{"compound": "a free-standing (001) film of 6 cation layers cut from polar orthorhombic (Pca21) ZrO2", "system": "polar axis c, 1×2 cell, with 2 × (OH⁻ added on the positive face and H⁺ added on the negative face), doped with 2 Al for Zr and 1 O vacancy per 53 Å² cell, dopants in the middle layers", "method": "r2SCAN+rVV10", "remark": "not checked against measurements; the doped film is only metastable", "solution energy relative to corundum and monoclinic ZrO2 [eV per Al]": 1.115}